Computed values

* Ge, yttrium substitutional (Y$_{Ge}$), defect charge -1, Y relaxes away from the ideal site: r2SCAN + T-matrix (remark: not checked against measurements; rough, as an atom is too loosely held to be harmonic) ν$_{res}$, lowest resonant scattering frequency of phonons, sharp or broad, from phase shifts 1.0 THz
* 4H-CSi (space group P6$_{3}$mc, hexagonal), silicon–oxygen complex (Si$_{C}$–O$_{i}$), C(k) site, total magnetization 1 μ_B (q = +1) and 0 μ_B (q = 0): DD-r2SCAN + one-dimensional multiphonon theory with HSE06 coupling (remark: one charge is never the lowest (negative U); other routes probably dominate; such values missed their lab check badly, and real capture can be far faster) direct MPE electron capture cross section at 300 K (initial charge +1) 1.1e-19 cm²
* amorphous In-Ga mixed oxide with a molar In-to-Ga ratio of 1:2, O atom (bonded to 3 Ga at 1.86 to 1.92 Å), defect-free, melt-quenched sample 8: r2SCAN with semicore states (remark: such values missed their lab check; a learned potential made the glass) NQCC C_Q for ¹⁷O 6.01 MHz
* Al8SbAs7 (space group F-43m), Sn on As's site, an ordered alloy, on the 24g site with 4 Al neighbours at a mean 2.47 Å: DFT-r2SCAN (remark: the spin is unsure) number of unpaired electrons (q = 0) 1, number of unpaired electrons (q = -1) 0.0, μ_Sn in the PAW sphere at defect charge state q = 0 0.20 μ_B
* Al (space group Fm-3m, cubic), Sb randomly substituted for Al, 12.0 defects per 100 lattice sites, static lattice, directionally averaged: r2SCAN + Kubo-Greenwood on PBEsol geometries (remark: a cell changed shape, which a film might not allow) residual resistivity ρ$_{0}$ 11.3 μΩ cm, concentration-normalised residual resistivity of the defects 0.94 μΩ cm per % of sites
* clean TiN(100) surface, In atom (bonded to 3 Cl) of intact adsorbed InCl3, areal coverage of 0.86 per square nanometer: RPBE ΔSCF on r2SCAN+rVV10 geometries (remark: its lab check passed, but had no case like this; partly dissociated, with a bond stretched by over 18%; its calibration, in a metal, may not carry over; a charge-transfer final state, so the main line may lie higher) In 3d5/2 BE (vs. E$_{F}$, one-point calibration to experiment) 445.08 eV
* bixbyite In$_{2}$O$_{3}$ (space group Ia-3, cubic), yttrium substitutional on indium (Y$_{In}$), In(C2) site, q = +2, without phonon-carrier scattering, n$_{def}$ = 1e20 cm⁻³: PBEsol (partly with r2SCAN force constants) + T-matrix and Boltzmann transport (remark: the same calculation in r2SCAN missed its lab check on dopants that give free carriers; the defect's scattering is probably a little low) lattice thermal conductivity κ$_{L}$ at 300 K including only the force-constant perturbation of the defect 10.6 W m-1 K-1
* 4H-SiC/SiO$_{2}$ heterostructure formed on the polar faces (model no. 4), C atom (bonded to 1 H at 1.07 Å and 3 Si at 1.82 to 1.85 Å; bonded to the added H; 1.5 Å into the 4H-SiC from the interface at the Si face (0001) of 4H-SiC) at a regular C-C bond with added 2 H (charge 0; 0.6 Å into the 4H-SiC from the interface at the Si face (0001) of 4H-SiC) in a stack: PBEsol ΔSCF on HSE06 geometries (remark: atoms' shifts narrowly missed their lab check; one small model of the interface; the named bond stays whole, and another breaks) ΔBE(C 1s) vs. the interior average of defect-free 4H-SiC -0.37 eV, C 1s core-level shift in the initial-state approximation, relative to the average for atoms inside the 4H-SiC in the absence of the defect -0.85 eV, core-hole relaxation contribution to the C 1s chemical shift vs. the defect-free 4H-SiC interior average 0.48 eV
* amorphous SiO2 with 4.1 OH per nm², C atom (bonded to H, O and 2 C; one of 4 alike) of intact adsorbed Hf(OiPr)4, coverage 0.34 per nm²: PBEsol ΔSCF on r2SCAN+rVV10 geometries (remark: its lab check passed, but had no case like this; one small patch, and a learned potential made the glass; the surface is metastable, as it has a lower form; at best metastable, as a reacted form is lower) BE(C 1s) relative to E$_{vac}$ of the surface prior to adsorption (single-line experimental calibration) 291.57 eV
* B3-type Al$_{0.75}$Sc$_{0.25}$N with cation-site occupancies of 8.33% Zn and 8.33% Zr, zero pressure, one Al$_{28}$Sc$_{12}$Zr$_{4}$Zn$_{4}$N$_{48}$ SQS: DFT-r2SCAN (remark: not checked against measurements) lattice constant a 4.565 Å
* GeH(SiH$_{3}$)$_{2}$-GeH$_{3}$ as a SiGe cluster model, Ge-Ge bond oxidized by CH3CO3H(aq), extra explicit H2O: 3, etchant: 1 mol/L, mechanism: one-step oxidation: ωB97M-V/SMD//B3LYP-D4 (remark: this method missed its lab check; the change with temperature is unreliable; B3LYP-D4 and ωB97M-V disagree, so the saddle may be misplaced; probably too high, as this functional overestimates saddles with a long O-O bond; ωB97M-V's barriers for Ge and SiGe are far above those from measured etch rates) base-10 logarithm of the per-bond Eyring rate in s⁻¹ at 80 °C and an etchant concentration of 1 mol L⁻¹ -10.8
* ordered Hf$_{0.5}$Zr$_{0.5}$O$_{2}$ (space group Pc, monoclinic), vacancy–vacancy complex (v$_{O}$–v$_{O}$), O site with Hf×2, Zr×1 at ⟨d⟩ = 2.11 Å plus O site with Hf×2, Zr×2 at ⟨d⟩ = 2.19 Å, spin moment 1 μB at q = +3, 0 μB at q = +2, metastable configuration for q = +3: DFT-r2SCAN (remark: one charge is never the lowest (negative U); the pair isn't bound at some charges; the host also self-traps holes; such values missed their lab check) spectral width of the emission at T = 0 K (h⁺ capture, initial q = +2) 0.48 eV
* B$_{2}$Ti (space group P6/mmm, hexagonal), fluorine hopping between interstitial positions, easiest diffusion direction, lying in (001): PBEsol + harmonic transition-state theory on rescaled r2SCAN geometries and vibrations (remark: not checked against measurements; most of the impurity would be trapped at vacancies, so a measured diffusivity would be lower) log10 of the diffusion coefficient in m²/s at 100 °C -23.0, log10 of the diffusion coefficient in m²/s at 400 °C -15.6, log10 of the diffusion coefficient in m²/s at 800 °C -12.2, diffusion activation energy Q (from the slope of the Arrhenius plot at 400 °C) 1.24 eV, log₁₀[D₀/(m² s⁻¹)] at 400 °C -6.3
* orthorhombic-phase (100) Hf$_{0.5}$Zr$_{0.5}$O$_{2}$ on top of a-SiO$_{2}$, Si atom (bonded to 4 O at 1.58 to 1.78 Å; 2.6 Å from the defect's centre; 4.9 Å into the amorphous SiO2 from the interface) at an O vacancy (charge +2; 3.0 Å into the amorphous SiO2 from the interface) in a stack: HSE06 ΔSCF (remark: atoms' shifts narrowly missed their lab check; one small model of the interface; the alloy is an ordered stand-in; the frozen core made Si's shifts 12% too large in test molecules) Si 2p core-level shift with respect to the mean binding energy in the interior of a-SiO$_{2}$ without the defect 2.05 eV
* Al(CH3CH(CH2)CH3)2(CH3O) adsorbed on Al-terminated D023-ZrAl3(110): rev-vdW-DF2 (remark: some starts fell apart, so it may be short-lived) shortest Al(adsorbate)–Al(surface) bond length 2.62 Å, nearest-neighbour Al_ads–Zr_surf distance 3.03 Å, nearest-neighbour C_ads–Al_surf distance 2.25 Å, nearest-neighbour O_ads–Al_surf distance 1.87 Å, maximum Al-C bond length within the adsorbate 2.22 Å, longest C-C bond length in the adsorbate 1.54 Å
* α-Al$_{2}$O$_{3}$ (space group R-3c, rhombohedral), zirconium substitutional on aluminum (Zr$_{Al}$), neutral charge state with 1 unpaired electron: DFT-r2SCAN Zr–O distance (4th nearest O atom) 2.18 Å, spring constant along the line from zirconium to the 4th closest oxygen atom 7.4 eV/Å², Zr–O distance (5th nearest O atom) 2.19 Å, spring constant along the line from zirconium to the 5th closest oxygen atom 4.4 eV/Å², Zr–O distance (6th nearest O atom) 2.20 Å, spring constant along the line from zirconium to the 6th closest oxygen atom 6.2 eV/Å²
* gaseous HfEtCl2, name: dichloro(ethyl)hafnium: binary-encounter-Bethe (BEB) theory on G0W0 levels//ωB97X-D3(BJ) (remark: not checked against measurements) total ionization cross section at an incident electron energy of 50 eV 17.3 Å², total ionization cross section at an incident electron energy of 70 eV 17.9 Å², total ionization cross section at an incident electron energy of 100 eV 17.1 Å², total ionization cross section at an incident electron energy of 200 eV 13.2 Å², total ionization cross section at an incident electron energy of 500 eV 7.55 Å², total ionization cross section at an incident electron energy of 1000 eV 4.53 Å²
* dissociation of adsorbed H$_{2}$O into adsorbed OH and H on Cl-precovered Ir(111) (7.8 Cl atoms per nm²), surface cell area 1.03 nm²: rev-vdW-DF2 (remark: not checked against measurements; the layer rearranges into a higher form than its reference, and a lower one may exist; the search may have missed a lower arrangement of the layer) reaction energy E$_{rxn}$, non-interacting separate adsorbates 1.16 eV
* GaSb, interstitial manganese (Mn$_{i}$), atoms exchanged with reservoirs of the pure elements: rev-vdW-DF2 with HSE06 band edges (remark: an unsure finite-size correction; a lower state may be missing; not checked against measurements) defect formation energy E^f for a mid-gap Fermi level 2.04 eV, most stable charge state with the Fermi level at midgap 1 e
* cubic O$_{3}$Sc$_{2}$ (space group Ia-3, cubic), zirconium substitutional on scandium (Zr$_{Sc}$), Sc site with O coordination number 6 and average bond distance 2.12 Å, supercell moment 1 μB for charge 0, 0 μB for charge -1: DFT-HSE06 (remark: one charge is never the lowest (negative U); such energies were too low in their lab check) vertical optical ionization energy, electron to the conduction band, initial charge state -1 1.57 eV, vertical photoluminescence energy for hole capture at charge -1 4.14 eV
* Pt$_{2}$Si (space group I4/mmm, tetragonal), freestanding 0.45-nm-diameter nanowire oriented along the [001] direction, 6 atoms per unit cell, composition Pt$_{4}$Si$_{2}$, T = 300 K, transport along the wire axis: RPBE on rescaled r2SCAN geometries (remark: not checked against measurements; partly reconstructed from the ideal cut) ballistic conductance for a Fermi level shift of -0.2 eV 0.999 G₀, ballistic conductance for a Fermi level shift of -0.1 eV 0.973 G₀, ballistic conductance for a Fermi level shift of +0.1 eV 2.79 G₀, ballistic conductance for a Fermi level shift of +0.2 eV 3.97 G₀
* zinc-blende Si$_{0.5}$Ge$_{0.5}$ (space group F-43m, cubic), manganese substitutional on silicon (Mn$_{Si}$), an ordered alloy, charge -1, spin 2, about Cs symmetry, nucleus: Si with 4 Ge at 2.37 to 2.41 Å, 3.95 Å from the atom with the most spin, mean of 3 alike: DD-PBE0 on HSE06 geometries (remark: may be spin-contaminated; the isotropic part lacks core polarization) Fermi-contact hyperfine coupling a for silicon-29 -6.66 MHz, ²⁹Si anisotropic HFCC A$_{aniso}$ (A∥ = A$_{iso}$ + 2A_aniso) -0.57 MHz
* amorphous InGaZnO$_{4}$ with 6.9 × 10¹⁴ OH groups/cm², reaction O-SiMe2(NMe2)* + H2O → O-SiMe2(OH)* + HNMe2 (co-reactant's ligand exchange; following O-H* + SiMe2(NMe2)2 → O-SiMe2(NMe2)* + HNMe2; the grafted Si is bonded to one O of the surface), 1.16 nm² supercell: RPBE//r2SCAN+rVV10 (remark: r2SCAN+rVV10 missed its lab check on barriers; a higher saddle may lie on the way; one patch of a glass that a learned potential made) largest minimum-to-saddle energy rise 1.11 eV, ΔE$_{TS}$ (vs. separated reactants) 0.88 eV, barrier for the reverse step from an intermediate 0.24 eV
* Ti(N(CH3)2)2Cl2 adsorbed on Al-terminated γ-TiAl(110) precovered with 7.3 CH3 per nm², surface cell area 1.37 nm²: optB88-vdW//rev-vdW-DF2 (remark: the same calculation in rev-vdW-DF2 missed its lab check on clean surfaces; the surface itself rearranges; the layer rearranges into a lower form than its reference; an adsorbed state may be short-lived) E$_{ads}$ (negative if bound) -0.66 eV
* dissociation of adsorbed NiCl$_{2}$ into NiCl* and Cl* on Ni-terminated δ-Ni$_{2}$Si(100) (lattice parameters b < a < c) bearing 13.4 Si atoms per nm², surface cell area 1.05 nm²: harmonic transition-state theory on optB88-vdW//rev-vdW-DF2 (remark: the same calculation in rev-vdW-DF2 missed its lab check on clean surfaces' barriers; the surface itself rearranges; the saddle is mainly another motion than the bond's breaking) log10(k$_{rev}$/s⁻¹) at 300 °C, per site at unit coverages 5.7
* BN (space group F-43m, cubic), silicon–silicon complex (Si$_{B}$–Si$_{B}$), charge +1, spin 1/2, about C2v symmetry, nucleus: N with 3 B at 1.55 to 1.57 Å and 1 Si at 1.70 Å, 1.7 Å from the atom with the most spin, mean of 4 alike: r2SCAN on HSE06 geometries ¹⁴N nuclear quadrupole coupling constant -0.70 MHz, local spin population from Voronoi analysis 0.039 electrons
* amorphous In-Ga oxide (In:Ga = 3:1), O atom (neighbours Ga at 1.97 Å (which has 5 O), In at 2.24 Å (4 O), In at 2.24 Å (6 O), In at 2.28 Å (5 O); 2.61 Å from the defect) at an O vacancy (charge 0; the missing O was bonded to 3 In and 1 Ga; nearest metals In at 1.7 Å, In at 2.0 Å, Ga at 2.4 Å, In at 2.7 Å and In at 3.6 Å), 1 eV broadening, energy scale calibrated to ZnO's measured peak: r2SCAN with half a core hole (remark: not checked against measurements; a learned potential made the glass) maximum cross-section σ$_{max}$ of the 1st of 3 O K-edge absorption peaks 1.38 Mb, O K-edge XAS peak cross-section (peak 2 of 3) 0.66 Mb, O K-edge XAS peak height (absolute cross section, 3rd of 3 peaks) 0.46 Mb
* aqueous-phase reaction of Si(OH)$_{3}$-OH with F⁻ that breaks the Si–O bond, explicit solvation by 4 further H2O, 1 mol dm⁻³ etchant, by an associative mechanism: ωB97M-V/SMD//B3LYP-D4 (remark: this method missed its lab check) Gibbs free energy of the reactant complex relative to the separated reactants at 25 °C 5.6 kJ mol⁻¹, relative Gibbs energy of TS1 (Si-F formation, 25 °C, separated reactants taken as zero) 31.9 kJ mol⁻¹, Gibbs energy of the addition intermediate at 25 °C measured from the isolated reactants 22.6 kJ mol⁻¹, ΔG(TS2, Si–O cleavage + H transfer) vs. separated reactants at 25 °C 70.9 kJ mol⁻¹, ΔG$_{PC}$ relative to isolated reactants (T = 25 °C) 23.0 kJ mol⁻¹
* amorphous Ga-Zn oxide (Ga:Zn = 2:1), Ga atom (bonded to 4 O; 3.17 Å from the defect) at interstitial H (charge -1; as a hydroxyl; nearest metals Ga at 2.5 Å, Zn at 2.5 Å, Zn at 2.5 Å, Ga at 3.0 Å and Ga at 3.0 Å): LAK on r2SCAN geometries (remark: such values missed their lab check; a learned potential made the glass; metals trap two of the electrons; includes a lasting rearrangement of the glass) ⁷¹Ga NMR quadrupolar coupling parameter C_Q 33.0 MHz
* hydroxylated monoclinic HfO2(-111), with 2.3 terminal OH and 2.3 bridging OH per nm², reaction O-H* + TaF5 → O-TaF4* + HF (first ligand exchange), 1.31 nm² cell: HSE06-D3(BJ)//r2SCAN+rVV10 (remark: r2SCAN+rVV10 missed its lab check on barriers; a higher saddle may lie on the way; a lower path may exist) barrier height ΔE‡ referenced to the adsorbed reactant state 1.25 eV, ΔE$_{TS}$ (vs. separated reactants) -2.42 eV, barrier for the reverse step from an intermediate 0.73 eV, overall barrier height including desorption, max(E$_{j}$ − E$_{i}$) over all states i and later states j 1.76 eV
* dissociation step *RuH$_{2}$(PF$_{3}$)$_{4}$ → *RuH$_{2}$(PF$_{3}$)$_{3}$ + *PF$_{3}$ on O/Ru(0001) with 7.5 O atoms per nm² already on the surface, surface cell area 1.59 nm²: harmonic transition-state theory on r2SCAN+rVV10//rev-vdW-DF2 (remark: the same calculation in rev-vdW-DF2 missed its lab check on clean surfaces' barriers; an adsorbed state may be short-lived; it may split as it lands; an earlier saddle may be higher; may be too fast, as any rise to the separated fragments isn't counted; further bonds break past the saddle) log10(k$_{f}$/s⁻¹) at 200 °C 9.6, log10(k$_{f}$/s⁻¹) at 300 °C 10.1, log10(k$_{f}$/s⁻¹) at 400 °C 10.4
* Al$_{2}$O$_{3}$ film on a cation-terminated (001) In$_{0.5}$Ga$_{0.5}$As substrate, O atom (bonded to 2 Al at 1.71 to 2.11 Å and 1 Ga at 1.85 Å; 1.5 Å from the defect's centre; 0.9 Å into the amorphous Al2O3 from the interface) at an O vacancy (charge +2; at the interface) in a stack: HSE06 ΔSCF (remark: atoms' shifts narrowly missed their lab check; one small model of the interface; the alloy is an ordered stand-in) O 1s core-level shift with respect to the mean binding energy in the interior of a-Al$_{2}$O$_{3}$ without the defect -0.49 eV